DFT results

crystal & space group & functional & remark & result \\
\hline
UAg$_{2}$Cs$_{2}$Se$_{4}$ & C2/m, no. 12 & r2SCAN+rVV10 & - & net magnetic moment μ 0.00 μB per atom \\
C$_9$H$_6$CoN$_8$O$_2$ & C2 & r2SCAN+rVV10 & - & 11 component of the elastic stiffness tensor in Voigt notation 25.2 GPa; 12 component of the elastic stiffness tensor in Voigt notation 17.4 GPa; 13 component of the elastic stiffness tensor in Voigt notation 26.8 GPa; 22 component of the elastic stiffness tensor in Voigt notation 42.9 GPa; 23 component of the elastic stiffness tensor in Voigt notation 33.6 GPa; 33 component of the elastic stiffness tensor in Voigt notation 110 GPa \\
Ca4Pd3Zn & Pmm2 & r2SCAN meta-GGA & - & average QTAIM atomic volume of Ca 15.3 Å³; average QTAIM atomic volume of Pd 33.9 Å³; average QTAIM atomic volume of Zn 29.5 Å³ \\
Ac2InSbO7 & Imma & r2SCAN meta-GGA & - & average volume per atom 15.0 Å³/atom \\
LaCr2CmO6 & Pmc21 & r2SCAN+U & - & distance to the convex hull 3 meV atom⁻¹; crystal density 8.35 g/cm^3; total moment μ$_{tot}$ 0.00 μB per formula unit; formation energy with SOC -3.121 eV atom⁻¹ \\
Sc3Ni8Al & R3m & r2SCAN meta-GGA & metallic, and in good metals electrons carry most of the heat & Pugh's ratio B/G 2.55; longitudinal speed of sound 6.06 km s⁻¹; speed of sound (transverse waves) 3.07 km s⁻¹; average speed of sound 3.45 km s⁻¹; θ$_{Debye}$ 436 K; amorphous limit of the lattice thermal conductivity 1.2 W m-1 K-1 \\
TiTeSe & P2$_1$/m & r2SCAN+rVV10 & - & optical dielectric constant (real part, 633 nm) 3.0; imaginary part of the dielectric function at 633 nm 7.5 \\
intermetallic Ta$_4$Cr & I4/m & r2SCAN meta-GGA & - & σ$_{abs}$/V for a small spherical nanoparticle in water at λ = 400–700 nm 12 μm²/μm³; σ$_{abs}$/V for a small spherical nanoparticle in water at λ = 700–1350 nm 5.0 μm²/μm³ \\
CsIn(HPO4)2 & P-1 & r2SCAN+SOC & - & r2SCAN+SOC band gap 4.93 eV \\
gadolinium nickel antimonide GdNiSb & F$\bar{4}$3m & r2SCAN meta-GGA & - & distance to the convex hull 0.0 meV atom⁻¹; cohesion energy 4.69 eV atom⁻¹; crystal density 8.66 g/cm^3; formation energy with SOC -0.946 eV atom⁻¹ \\
Mg2ZrZn & Pmmm & r2SCAN meta-GGA & - & ρ × λ (worst axis) 30.7 ×10⁻¹⁶ Ω m² \\
intermetallic Ti$_3$Ni$_4$In & P4/mmm & r2SCAN meta-GGA & - & bulk modulus B$_0$ 162 GPa \\